{"compound": "Hf3NbN4", "space_group": "R-3m", "method": "r2SCAN meta-GGA", "E_form [eV atom⁻¹]": -1.7}
{"compound": "In3GaSb3As", "space_group": "Pm, no. 6", "method": "HSE06 hybrid DFT", "E_form [eV atom⁻¹]": -0.2}
{"compound": "Fe4Co4SiGe3", "space_group": "Pm, no. 6", "method": "PET-OMat-S (machine-learned potential)", "E_form [eV atom⁻¹]": -0.2}
{"compound": "Fr2MgSeS", "space_group": "Ima2", "method": "r2SCAN meta-GGA", "E_form [eV atom⁻¹]": -1.4}
{"compound": "Ag3Al7", "space_group": "C2/m, no. 12", "method": "PET-OMAD-S (machine-learned potential)", "E_form [eV atom⁻¹]": 0.0}
{"compound": "delafossite CuGaO2", "space_group": "R-3m, no. 166", "method": "DFT-LDA", "E_form [eV atom⁻¹]": -1.6}
{"compound": "Hf2Ta2C3", "space_group": "C2/m, no. 12", "method": "DFT (PBEsol)", "E_form [eV atom⁻¹]": -0.8}
{"compound": "La4In3", "space_group": "R-3, no. 148", "method": "BEEF-vdW", "remark": "doubtful: it includes the strain energy of another functional's geometry", "E_form [eV atom⁻¹]": -0.4}
{"compound": "α-PbCl2-type MnF2", "method": "r2SCAN+rVV10", "remark": "not the ground state", "E_form [eV atom⁻¹]": -2.9, "lab value": "MnF2 (P42/mnm): formation enthalpy -189 kcal/mol (298 K)"}
{"compound": "Zr2Rh12AlGa", "space_group": "I4/mmm, no. 139", "method": "r2SCAN meta-GGA", "E_form [eV atom⁻¹]": -0.6}
{"compound": "CaCr2O6", "space_group": "C2/m, no. 12", "method": "DFT (PBEsol)", "E_form [eV atom⁻¹]": -2.2}
{"compound": "MnCr2Co6Ge3", "space_group": "C2/m", "method": "DFT (PBEsol)", "E_form [eV atom⁻¹]": -0.1}
{"compound": "Si2CSn", "space_group": "P2/m, no. 10", "method": "r2SCAN meta-GGA", "E_form [eV atom⁻¹]": 0.4}
{"compound": "CaAg2In", "space_group": "Fm-3m, no. 225", "method": "r2SCAN+D3(BJ)-ATM", "E_form [eV atom⁻¹]": -0.3}
{"compound": "Y6Au5Sn", "space_group": "Cmmm, no. 65", "method": "PET-OMat-S (machine-learned potential)", "E_form [eV atom⁻¹]": -0.9}
{"compound": "In2Ga3Sb5", "space_group": "I-4m2, no. 119", "method": "PBEsol+D3", "remark": "doubtful: it includes the strain energy of another functional's geometry", "E_form [eV atom⁻¹]": -0.1}
{"compound": "WCrB", "space_group": "Pnma, no. 62", "method": "DFT (PBEsol)", "E_form [eV atom⁻¹]": -0.4}
{"compound": "Mg3Y2LuIr2Au", "space_group": "Amm2, no. 38", "method": "r2SCAN meta-GGA", "E_form [eV atom⁻¹]": -0.7}
{"compound": "beta-MgMoO4", "space_group": "C2/m", "method": "DFT-LDA", "remark": "doubtful: it includes the strain energy of another functional's geometry", "E_form [eV atom⁻¹]": -2.4, "lab value": "formation enthalpy -329.9 kcal/mol (298 K)"}
{"compound": "scheelite-type BaWO4", "method": "DFT-LDA", "remark": "doubtful: it includes the strain energy of another functional's geometry", "E_form [eV atom⁻¹]": -3.0, "lab value": "formation enthalpy -1703 kJ/mol (298 K)"}
{"compound": "MgBe2Hg9S6Te6", "space_group": "Cm, no. 8", "method": "DFT (PBEsol)", "E_form [eV atom⁻¹]": -0.3}
{"compound": "PdCoNiRhO6", "space_group": "R3, no. 146", "method": "DFT (PBEsol)", "remark": "doubtful: two programs disagree under PBEsol", "E_form [eV atom⁻¹]": -0.8}
{"compound": "LaSbO4", "space_group": "I4_1/a, no. 88", "method": "r2SCAN meta-GGA", "E_form [eV atom⁻¹]": -2.6}
{"compound": "V4W5", "space_group": "I4/mmm, no. 139", "method": "DFT-LDA", "remark": "doubtful: it includes the strain energy of another functional's geometry", "E_form [eV atom⁻¹]": -0.1}
{"compound": "Sr2MgBi2", "space_group": "Cmc21", "method": "HSE06 hybrid DFT", "E_form [eV atom⁻¹]": -0.9}
{"compound": "YRh4Ge2", "space_group": "P4_2/mnm, no. 136", "method": "PET-OMAD-S (machine-learned potential)", "E_form [eV atom⁻¹]": -0.7}
{"compound": "MgPb2S2Se", "space_group": "P3m1, no. 156", "method": "DFT (PBEsol)", "E_form [eV atom⁻¹]": -0.8}
{"compound": "TiNb2Mo3", "space_group": "P4/mmm, no. 123", "method": "DFT (PBEsol)", "E_form [eV atom⁻¹]": -0.1}
{"compound": "Pb2GeTe2Se", "space_group": "C2/c", "method": "DFT (PBEsol)", "E_form [eV atom⁻¹]": -0.3}
{"compound": "Ge2SbS3", "space_group": "P2_1/m, no. 11", "method": "rVV10", "E_form [eV atom⁻¹]": -0.3}
{"compound": "V5Te4", "space_group": "I4/m, no. 87", "method": "r2SCAN meta-GGA", "remark": "doubtful", "E_form [eV atom⁻¹]": -0.5}
{"compound": "TaRhAl2", "space_group": "P4/mmm, no. 123", "method": "HSE06 hybrid DFT", "remark": "doubtful: it includes the strain energy of another functional's geometry", "E_form [eV atom⁻¹]": -0.8}